the reaction CH2C* → CH2* + C* on Co/Si-terminated CoSi2(110) by RPBE//rev-vdW-DF2 (remark: not checked against measurements) => reaction energy at infinite separation of the adsorbed species 0.16 eV
β-gallium(III) oxide (space group C2/m), nearest-neighbor Liᵢ–N_O pair, charge 0, on the O site with 4 Ga at 1.87 to 2.07 Å, atom: N with 4 Ga at 1.86 to 1.98 Å, part of the defect by PBEsol ΔSCF on r2SCAN geometries (remark: such values missed their lab check) => N 1s XPS chemical shift vs. N on the O site (q = -1) 0.54 eV
polar orthorhombic (Pca21) HfO2 with Ce on 6.25% of the cation sites, (001) film at +3% biaxial strain, one quasi-random Hf30Ce2O64 cell, uniform polarization reversal with the polar and spacer layers swapping roles by r²SCAN (remark: the same calculation in r2SCAN+rVV10 missed its lab check; real films switch at far lower fields) => intrinsic switching field from the maximum slope of the energy path, forward 24.3 MV/cm, intrinsic coercive field for backward switching, from the steepest slope of the energy path 26.6 MV/cm
amorphous In-Zn oxide (In:Zn = 1:1), O atom (bonded to 4 In at 2.08 to 2.59 Å), defect-free, quenched sample 5 by LAK on r2SCAN geometries (remark: such values missed their lab check; a learned potential made the glass) => ¹⁷O C_Q 2.38 MHz
non-crystalline AlN, reaction Al-N + CH3OH → Al-OCH3 + H-N of one molecule with one Al-N bond, for one representative 1.87 Å Al–N bond, attacked Al coordinated by 4 N, leaving N by 3 Al, at 110° and 114° to the breaking bond by r2SCAN on r2SCAN+rVV10 geometries (remark: the same calculation in r2SCAN+rVV10 missed its lab check on reaction energies; a learned potential made the glass; other bonds change too; the search is unsure in glasses with a metal; the molecule splits at another bond first; the attacked bond doesn't fully break) => Δ_rE relative to the infinitely separated molecule and glass, negative if exoergic 4.55 eV
4H-SiC (space group P63mc), P on Si's site next to Ti on Si's site, 4H polytype, charge 0, spin 1/2, on the quasi-cubic site of Si and the quasi-cubic site of Si, about C1 symmetry, nucleus: Si with 4 C at 1.87 to 1.90 Å, 3.03 Å from the atom with the most spin by PBEsol on HSE06 geometries => net spin within the atom's Voronoi cell 0.016 electrons
first transition state of silicon etching in water, modelled as hydrolysis of the Si-Si bond of the cluster Si(OH)₃-SiF₃, 3 further explicit waters, in pure water, associative path; at this point: Si-O forms by B3LYP-D4/C-PCM => Si–Si distance to the leaving group 2.350 Å, abs(ν_imag) 133 cm⁻¹, Si···O distance for the bond being formed 2.334 Å, angle between the forming bond and the leaving-group bond 176 °
ZrSSe/SnS₂ van der Waals bilayer in AbC BcA stacking, upper ZrSSe layer with S facing SnS₂, Se facing vacuum and Zr in between, anion positions in capital letters, lowest plane first, strained to remove the lattice mismatch by r2SCAN+rVV10 (remark: not checked against measurements) => energy difference ΔE from the AbC AbC configuration 14.25 meV per unit cell, interlayer distance between facing atomic planes 3.114 Å, electrostatic potential jump from the vacuum below to the vacuum above 0.4 mV, in-plane rigid-layer mode frequency 14.0 cm⁻¹, rigid-layer compressional mode frequency 32.5 cm⁻¹, interlayer charge transfer (electrons moved from the lower to the upper layer) -1.46 ×10¹² cm⁻²
monoclinic ZrO2 (space group P21/c), Ge on Zr's site, neutral, averaged over directions by r2SCAN + T-matrix and Boltzmann transport (remark: this method missed its lab check; the host's anharmonic force constants fit less well than usual) => defect concentration for a 10% reduction in lattice thermal conductivity at 300 K 7.8e+19 per cm³
reaction Ti(N(CH3)2)3(Cp)* → Ti(N(CH3)2)2(Cp)* + N(CH3)2* on Si-terminated C54-TiSi2(111) precovered with 8.8 Si per nm², lateral cell area: 1.82 nm² by harmonic transition-state theory on RPBE//rev-vdW-DF2 (remark: the surface itself rearranges; the search may have missed a lower arrangement of the layer; may be too fast, as any rise to the separated fragments isn't counted) => common logarithm of the reaction probability per molecule striking the surface from the gas at 300 °C -17.4
gas-phase protolysis ScCp2Cl + CH3OH → Sc(CH3O)CpCl + CpH by r2SCAN-D4//ωB97X-D3(BJ) (remark: the same calculation in ωB97M-V missed its lab check on transition metals' reaction enthalpies) => enthalpy of reaction at 298 K 26.2 kJ mol⁻¹
hydroxylated hexagonal La2O3(0001), with 10.0 OH per nm², O atom (in C6H19N3OTa; bonded to H and Ta, and to 2 La of the surface; donating an H bond to O) of the adsorbed product of the step O-Ta(NMe2)4* + H2O → O-Ta(NMe2)3(OH)* + HNMe2 (earlier: Ta(NMe2)5 binds at O-H and loses NMe2 as HNMe2), coverage 0.83 per nm² by r2SCAN on r2SCAN+rVV10 geometries (remark: one of several forms of this termination; the surface is metastable, as it has a lower form; the product may have lower forms; a little less sure, as it converged slowly) => QTAIM charge of O in the presence of the core hole, including the hole's charge -0.85 e, change in adsorbate Bader electron population from the ground state to the core-hole state (overestimates electron transfer) 0.19
α-cristobalite SiO₂(101) surface with 4.9 single silanol groups per nm², band of the Si-O stretch of OH bonded to Si (the lower in wavenumber of 2 such; 2 modes per cell) at the reacting site after the step O-SiMe3* + Sn(NMe2)4 → O-Sn(NMe2)3* + SiMe3(NMe2) (earlier: SiMe3(NMe2) binds at O-H and loses NMe2 as HNMe2), A_cell = 1.6 nm² by r2SCAN+rVV10 (remark: the product may have lower forms) => average bond length for the stretching mode 1.629 Å, longitudinal interatomic force constant (Cartesian IFC) of the bond 26.3 eV/Å², weight of the assigned motion in the band 70 %
monoclinic hafnia, Os_Hf, charge -3, spin 1/2, about C1 symmetry, nucleus: Os with 4 O at 1.97 to 2.09 Å and 1 Hf at 2.62 Å, part of the defect and with the most spin by DD-PBE0 on HSE06 geometries (remark: transition-metal guests' couplings missed their lab check; this charge is never the stable one; much of the isotropic part may be the PAW potential's error; the PAW potential made test molecules' isotropic parts too large; the orbital term is left out, and may be large; the isotropic part lacks core polarization) => ¹⁸⁹Os HFC constant a_iso -318 MHz
amorphous Si₃N₄ surface terminated with 4.3 NH₂ and 4.3 NH per nm², etch step (*N)3Si(NH2) + HF(g) + H2O(g) → (*N)2SiF(NH2) + *NH + H2O(g) (HF breaking the Si-N back bond, with H2O as the proton's relay), Si site with initial Si-N bond lengths of 1.72, 1.75, 1.77 and 1.77 Å, cleavage of the 1.77 Å bond, 1.16 nm² surface cell by rev-vdW-DF2//r2SCAN+rVV10 (remark: not checked against measurements; a proton is already shared or passed in the adsorbed state; one patch of a glass that a learned potential made; one site of one small amorphous model; the surface is metastable, as it has a lower form) => energy of co-adsorption of both molecules prior to reaction (exothermic negative) -1.58 eV
H_i in the interfacial region of Al₂O₃ on Ge(001), 0.3 Å into the Ge from interface 2, the lower (001) face of Ge against Al2O3, bonded to 1 O at charge +1, bonded to 1 O at charge -1 by HISS (remark: one site in one model; one charge is only metastable; its rebonding leaves an atom further out short of a bond; the H stays a proton, with its electrons on the stack's own atoms; its depth differs with its charge; the same calculation in HSE06 missed its lab check) => thermodynamic charge-state transition energy (0/-1) from the top of the germanium valence band -1.33 eV
trigonal tantalum hemicarbide (Ta₂C) (space group P-3m1), Clᵢ, alternative low-energy site, Cl kicks out a host C atom and occupies its site, coordinated by 6 Ta and 1 C, 0.22 Å from the nearest ideal C position, with host C displaced off-lattice by r²SCAN => net Bader charge of chlorine -1.06 e, Bader atomic volume of chlorine 13.9 Å3
amorphous In-Ga mixed oxide with a molar In-to-Ga ratio of 1:1, In atom (bonded to 4 O; 3.42 Å from the defect) at an O vacancy holding one H (charge +1; as H on metal; the missing O was bonded to 1 In and 2 Ga; nearest metals Ga at 1.9 Å, In at 2.3 Å, Ga at 2.8 Å, In at 3.5 Å and In at 3.6 Å) by r²SCAN (remark: not checked against measurements; a learned potential made the glass; without the cell's charged background, about 0.2 eV higher per unit of positive charge; with the core hole its sign may differ) => In 1s XPS binding energy shift (initial-state approximation) referenced to the mean of all In sites in the defect-free film 0.15 eV, initial-state In 1s core-level binding energy shift relative to the same atom in the defect-free structure 0.09 eV
amorphous Ga-Zn mixed oxide with a molar Ga-to-Zn ratio of 2:1, Ga atom (with a share of the trapped electrons; neighbours O at 1.87, 1.91 and 2.01 Å; nearest metal Ga at 2.43 Å; 1.79 Å from the defect) at an O vacancy (charge 0; the missing O was bonded to 2 Ga and 2 Zn; nearest metals Ga at 1.6 Å, Ga at 1.8 Å, Zn at 2.5 Å, Zn at 2.6 Å and Zn at 2.8 Å) by r²SCAN (remark: not checked against measurements; a learned potential made the glass; with the core hole its sign may differ) => Ga 1s XPS binding energy shift (initial-state approximation) referenced to the mean of all Ga sites in the defect-free film 0.29 eV, initial-state Ga 1s core-level binding energy shift relative to the same atom in the defect-free structure 0.24 eV
Mo((CH₃)₃CN)2Cl₂* → Mo(CH₃C(CH₂)(CH₃)N)((CH₃)₃CN)Cl₂* + H* over Mo(110) at 14.3 preadsorbed Zn per nm², lateral cell area: 1.75 nm² by r2SCAN+rVV10//rev-vdW-DF2 (remark: the same calculation in rev-vdW-DF2 missed its lab check on clean surfaces' barriers; the clean surface was searched harder than the layer) => TS energy shift, covered minus clean surface, gas-referenced 5.15 eV
AgLaP₂Se₆ (monolayer, CuInP₂S₆-type), PE phase, fully optimized cell by LDA (remark: not checked against measurements) => energy difference ΔE vs. the polar structure 253.65 meV per 10-atom cell
additional tantalum atom in the amorphous Zr₄₁Si₁₁N₄₈ matrix, optimized from starting points in the largest free-volume pockets, avg. over sites by RPBE on r2SCAN geometries (remark: the same calculation in r2SCAN missed its lab check; a learned potential made the glass; other atoms move most in some hops; some hops don't start from their lowest state; the glass settled further at some sites; single hops understate the barrier to diffusion) => min E_m (single hop) 1.23 eV, solution energy at the saddle point of the lowest-barrier hop, relative to bulk Ta 1.82 eV
gaseous RuO(CH3CH(CH3)O)F3 by PBE0-D3(BJ)//ωB97X-D3(BJ) => E_T − E_S 15.9 kJ mol⁻¹
amorphous In-Zn oxide (In:Zn = 2:1), O atom (of a hydroxyl; neighbours In at 2.21 Å (which has 5 O), In at 2.25 Å (6 O), In at 2.45 Å (6 O); H at 0.975 Å; 0.98 Å from the defect) at interstitial H (charge +1; as a hydroxyl; nearest metals In at 2.6 Å, In at 2.6 Å, In at 2.6 Å, In at 2.7 Å and Zn at 2.8 Å) by r2SCAN with half a core hole (remark: such values missed their lab check; a learned potential made the glass; includes a lasting rearrangement of the glass) => O K-edge absorption onset shift relative to the same atom without the defect 2.04 eV, centre-of-gravity shift of the O K-edge absorption spectrum with respect to the same atom in the defect-free cell 1.27 eV
hexagonal pentatitanium trisilicide (Ti₅Si₃) (space group P6₃/mcm), vanadium diffusion by exchange with a vacancy, substituting for Ti, as a complex with a vacant Ti site by RPBE on r2SCAN geometries (remark: not checked against measurements) => solute–vacancy binding energy (positive = attractive) 0.02 eV
rutile MgF2 (space group P42/mnm), Mn on Mg's site by HSE06 (remark: this method missed its lab check on levels) => photoluminescence linewidth at 300 K for recombination of a conduction-band electron with the defect in charge state +1 1.05 eV
amorphous TiSi2O6, reaction Si-O + NH3 → Si-NH2 + H-O of one molecule with one Si-O bond, at one 1.61 Å bond picked as typical, with the attacked Si bonded to 4 O, and the leaving O to 2 Si at an angle of 134° to the bond by PBE0-D3(BJ) on r2SCAN+rVV10 geometries (remark: a learned potential made the glass; the attacked bond doesn't fully break) => theoretical zone-centre energy gap of the cell at the reaction's saddle point 5.51 eV, theoretical HOMO–LUMO gap of the product cell at Γ 5.81 eV
otherwise clean Si(001)-2×1, reaction CH3* + H* → CH4(g) (recombinative desorption) at facing atoms of two dimer rows (Si-CH3 and Ge-H), 2.36 nm² cell by r2SCAN+rVV10 (remark: this method missed its lab check on barriers; a bare dimer is flat rather than buckled in some state; a spin crossing wasn't calculated) => reaction barrier 2.58 eV
α-AlF3(01-12) at its fivefold site, ligand transfer F* + BBr3 → Br* + BFBr2, which hands Br to a top Al atom (originally bonded to 5 F), 1.92 nm² cell by HSE06-D3(BJ)//r2SCAN+rVV10 (remark: not checked against measurements; the ligand ends on another atom) => energy of the separated products relative to the most strongly bound state found 1.20 eV
antipolar orthorhombic Pbca Hf₀.₇₅Zr₀.₂₅O₂ with 6.25% uncompensated O vacancies on the O sites, fully relaxed Hf₂₄Zr₈O₆₀ supercell, one special quasi-random structure by r2SCAN+rVV10 (remark: not checked against measurements) => energy above the polar orthorhombic phase (Pca2_1) -19.2 meV per formula unit
tetragonal molybdenum disilicide (MoSi₂) (space group I4/mmm), Cr diffusion by exchange with a vacancy, Mo sublattice, paired with V_Mo, rich limits at the elemental references or the onset of spontaneous vacancy formation, other compounds not considered by PBEsol on r2SCAN geometries (remark: the same calculation in r2SCAN missed its lab check; may not be converged with the cell's size; an upper bound; diffusion in real samples may be far faster) => diffusion activation energy at the equilibrium vacancy concentration under Mo-rich conditions 10.04 eV, diffusion activation energy at the equilibrium vacancy concentration under Si-rich conditions 8.24 eV
a-InGaZnO₄ (6.9 OH/nm²), band of the torsion of OH bonded to Ga (one mode per cell) at the reacting site before the step O-H* + Si(OEt)4 → O-Si(OEt)3* + EtOH, A_cell = 1.2 nm² by r2SCAN+rVV10 (remark: such values missed their lab check in r2SCAN+rVV10; one small patch, and a learned potential made the glass) => harmonic vibrational wavenumber ν̃ 521 cm⁻¹, harmonic band position after H → D exchange 380 cm⁻¹